Mg14NiMnO16 (Pmmm)
functional: r²SCAN+U
highest lattice vibrational frequency: 693 cm⁻¹
maximum longitudinal phonon frequency at the Gamma point: 688 cm⁻¹
mean phonon frequency: 386 cm⁻¹
Debye temperature ΘD based on the mean phonon frequency ⟨ω⟩: 741 K
largest phonon band gap: 0 cm⁻¹
ZPE: 71.9 meV/atom

calcium metatantalate (C2/m)
functional: r²SCAN
highest lattice vibrational frequency: 890 cm⁻¹
maximum longitudinal phonon frequency at the Gamma point: 890 cm⁻¹
mean phonon frequency: 370 cm⁻¹
Debye temperature ΘD based on the mean phonon frequency ⟨ω⟩: 710 K
largest phonon band gap: 0 cm⁻¹
ZPE: 68.8 meV/atom

cobalt digermanide (Cmce)
functional: r²SCAN
highest lattice vibrational frequency: 294 cm⁻¹
mean phonon frequency: 182 cm⁻¹
Debye temperature ΘD based on the mean phonon frequency ⟨ω⟩: 349 K
largest phonon band gap: 18 cm⁻¹
ZPE: 33.8 meV/atom
constant-volume specific heat (Cv, 298 K): 0.342 J g⁻¹ K⁻¹

zinc tin arsenide (P-4m2)
functional: r²SCAN+rVV10
remark: may be too low, without LO-TO splitting
highest lattice vibrational frequency: 253 cm⁻¹

intermetallic Mg3Mo2Al18 (Fd-3m)
functional: r²SCAN
highest lattice vibrational frequency: 423 cm⁻¹
mean phonon frequency: 233 cm⁻¹
Debye temperature ΘD based on the mean phonon frequency ⟨ω⟩: 446 K
largest phonon band gap: 17 cm⁻¹
ZPE: 43.2 meV/atom
constant-volume specific heat (Cv, 298 K): 0.682 J g⁻¹ K⁻¹

NiGe2 (Cmce)
functional: r²SCAN
highest lattice vibrational frequency: 260 cm⁻¹
mean phonon frequency: 160 cm⁻¹
Debye temperature ΘD based on the mean phonon frequency ⟨ω⟩: 306 K
largest phonon band gap: 8 cm⁻¹
ZPE: 29.7 meV/atom
constant-volume specific heat (Cv, 298 K): 0.348 J g⁻¹ K⁻¹

orthorhombic yttrium tungstate
functional: r²SCAN
highest lattice vibrational frequency: 1019 cm⁻¹
mean phonon frequency: 366 cm⁻¹
Debye temperature ΘD based on the mean phonon frequency ⟨ω⟩: 702 K
largest phonon band gap: 466 cm⁻¹
ZPE: 68.0 meV/atom
constant-volume specific heat (Cv, 298 K): 0.347 J g⁻¹ K⁻¹

InAlSb2 (indium aluminum antimonide) (P-4m2)
functional: r²SCAN+rVV10
highest lattice vibrational frequency: 323 cm⁻¹
maximum longitudinal phonon frequency at the Gamma point: 322 cm⁻¹
mean phonon frequency: 158 cm⁻¹
Debye temperature ΘD based on the mean phonon frequency ⟨ω⟩: 302 K
largest phonon band gap: 80 cm⁻¹
ZPE: 29.3 meV/atom